{"compound": "ZrNbSi2O8", "space_group": "I-4m2", "method": "DFT-PBE", "remark": "doubtful: it includes the strain energy of another functional's geometry", "E_f [eV atom⁻¹]": -2.7}
{"compound": "CuCo", "space_group": "P-6m2", "method": "DFT-PBEsol", "E_f [eV atom⁻¹]": 0.2}
{"compound": "BiSbS3", "space_group": "R3m", "method": "DFT (LDA)", "remark": "doubtful: it includes the strain energy of another functional's geometry", "E_f [eV atom⁻¹]": -0.4}
{"compound": "BiIn3Ag3Sb", "space_group": "Pm", "method": "DFT-r2SCAN", "E_f [eV atom⁻¹]": 0.0}